DFT (r2SCAN) predicts that BaIn4Sn2 in P42/mnm has a mean Ba Bader volume of 30.9 Å3, a mean In Bader volume of 27.9 Å3 and a mean Sn Bader volume of 34.7 Å3.
DFT (r2SCAN) predicts that Ti2PdP2 in P63/mmc has a mean Ti Bader volume of 10.4 Å3, a mean Pd Bader volume of 16.4 Å3 and a mean P Bader volume of 19.9 Å3.
DFT (r2SCAN) predicts that Hf3Rh2CuAl3 in P-62m has a mean Hf Bader volume of 14.0 Å3, a mean Rh Bader volume of 25.1 Å3, a mean Cu Bader volume of 23.6 Å3 and a mean Al Bader volume of 11.1 Å3.
DFT (r2SCAN) gives Pt3Ag2 in I4/mmm a mean Pt Bader volume of 16.2 Å3 and a mean Ag Bader volume of 15.6 Å3.
DFT (r2SCAN) gives Au2ZnIn2 in Pmmn a mean Au Bader volume of 23.8 Å3, a mean Zn Bader volume of 14.4 Å3 and a mean In Bader volume of 20.1 Å3.
DFT (r2SCAN) gives Li2O2 (dilithium peroxide) in P-62m a mean Li Bader volume of 2.8 Å3 and a mean O Bader volume of 13.2 Å3.
r²SCAN+rVV10 gives C13H18N4O2S in P-1 a mean C Bader volume of 9.3 Å3, a mean H Bader volume of 5.8 Å3, a mean O Bader volume of 15.7 Å3, a mean N Bader volume of 15.7 Å3 and a mean S Bader volume of 32.0 Å3.
DFT (r2SCAN) gives Ag2Ga2Sn in P4/mbm a mean Ag Bader volume of 19.2 Å3, a mean Ga Bader volume of 17.3 Å3 and a mean Sn Bader volume of 24.8 Å3.
r²SCAN+rVV10 gives ordered YTe0.75S0.25 in Cmmm a mean Y Bader volume of 16.9 Å3, a mean Te Bader volume of 39.9 Å3 and a mean S Bader volume of 28.8 Å3.
DFT (r2SCAN) gives La2IrSn in Cmcm a mean La Bader volume of 24.0 Å3, a mean Ir Bader volume of 31.9 Å3 and a mean Sn Bader volume of 35.4 Å3.
DFT (r2SCAN) gives CuFeRhS4 in P4122 a mean Cu Bader volume of 13.6 Å3, a mean Fe Bader volume of 9.1 Å3, a mean Rh Bader volume of 13.7 Å3 and a mean S Bader volume of 19.5 Å3.
r²SCAN+rVV10 gives TaSbF10 in P-1 a mean Ta Bader volume of 9.0 Å3, a mean Sb Bader volume of 8.3 Å3 and a mean F Bader volume of 14.6 Å3.
DFT (r2SCAN) gives Ca3V2O8 (tricalcium divanadate) in C2/m a mean Ca Bader volume of 12.1 Å3, a mean V Bader volume of 7.2 Å3 and a mean O Bader volume of 14.7 Å3.
DFT (r2SCAN) predicts that Sc3Ga5O12 in Ia-3d has a mean Sc Bader volume of 8.7 Å3, a mean Ga Bader volume of 7.8 Å3 and a mean O Bader volume of 12.3 Å3.
r²SCAN+rVV10 predicts that AgPaSe3 in C2/m has a mean Ag Bader volume of 19.7 Å3, a mean Pa Bader volume of 19.8 Å3 and a mean Se Bader volume of 31.4 Å3.
DFT (r2SCAN) predicts that Zr2O in Pnnm has a mean Zr Bader volume of 18.6 Å3 and a mean O Bader volume of 10.5 Å3.
r²SCAN+rVV10 gives C3H10Cl5Hg2N in P-1 a mean N Bader volume of 8.7 Å3, a mean H Bader volume of 5.9 Å3, a mean Hg Bader volume of 23.1 Å3, a mean C Bader volume of 9.5 Å3 and a mean Cl Bader volume of 31.3 Å3.
DFT (r2SCAN) predicts that Pt3Ga in P4/mbm has a mean Pt Bader volume of 16.6 Å3 and a mean Ga Bader volume of 9.9 Å3.
DFT (r2SCAN) gives Y2Ag5 in Ibam a mean Y Bader volume of 16.7 Å3 and a mean Ag Bader volume of 22.9 Å3.
DFT (r2SCAN) predicts that Pu3PtIn3Ge2 in P-62m has a mean Pu Bader volume of 22.8 Å3, a mean Pt Bader volume of 25.1 Å3, a mean In Bader volume of 21.1 Å3 and a mean Ge Bader volume of 25.1 Å3.
DFT (r2SCAN) predicts that CaAu8Al2 in C2/m has a mean Ca Bader volume of 13.2 Å3, a mean Au Bader volume of 22.0 Å3 and a mean Al Bader volume of 6.8 Å3.
DFT (r2SCAN) gives Y6As3P2Se in C2/m a mean Y Bader volume of 15.4 Å3, a mean As Bader volume of 33.1 Å3, a mean P Bader volume of 31.8 Å3 and a mean Se Bader volume of 31.8 Å3.
DFT (r2SCAN) predicts that LiMg2Tl in Fm-3m has a mean Li Bader volume of 4.1 Å3, a mean Mg Bader volume of 9.2 Å3 and a mean Tl Bader volume of 59.9 Å3.
DFT (r2SCAN) predicts that CdNbO3F in P21/m has a mean Cd Bader volume of 14.8 Å3, a mean Nb Bader volume of 9.5 Å3, a mean O Bader volume of 14.9 Å3 and a mean F Bader volume of 13.9 Å3.